First-principles data

Ag replacing Cu (AgCu) in CuLa2Pd2 (C2/m, #12) (1 in 6) was studied in TM (remark: doubtful: it includes the strain energy of another functional's geometry), where its energy of substitution equals -0.20 eV.
Si replacing C (SiC) in tin(II) oxalate (C2/c, #15) (1 in 12) was studied in HSE06 (remark: doubtful: it includes the strain energy of another functional's geometry), where its energy of substitution equals -1.37 eV.
Within PBEsol, Pb replacing Al (PbAl) (site 3 of 4) in Al2GaN2P (P3m1, #156) (1 in 16) is found to have an energy of substitution of 3.24 eV.
C replacing N (CN) (site 4 of 5) in AsGa3In3N5 (Cm, #8) (1 in 15) was studied in r2SCAN+D4 (remark: doubtful), where its energy of substitution equals 1.19 eV.
Within PBEsol, Zr replacing Sr (ZrSr) in BaMgO6SrTa (F-43m, #216) (1 in 4) is found to have an energy of substitution of -3.93 eV.
Within r2SCAN+SOC, Sn replacing Al (SnAl) (site 2 of 2) in Al3LaO12Sr3Ta (Amm2, #38) (1 in 6) is found to have an energy of substitution of 2.29 eV.
Pd replacing Au (PdAu) in Ag3AuBa2Sn4 (P-4m2, #115) (1 in 4) was studied in PET-MAD-S 1.6 (machine-learned potential), where its energy of substitution equals -0.27 eV.
I replacing Se (ISe) in Sb2SeY3 (P-3m1, #164) (1 in 4) was studied in TM (remark: doubtful: it includes the strain energy of another functional's geometry), where its energy of substitution equals 1.97 eV.